With TASK, we obtain for P substituting for C close to the interface between SiO2 and 4H-SiC(11-20) (site 2.1 Å into 4H-SiC from slab interface 1) (remark: one site in one model; the same calculation in HSE06 missed its lab check) a position of the +1/0 charge transition level relative to the valence-band maximum of 4H-SiC of 1.01 eV and a position of the 0/-1 charge transition level relative to the valence-band maximum of 4H-SiC of 1.99 eV.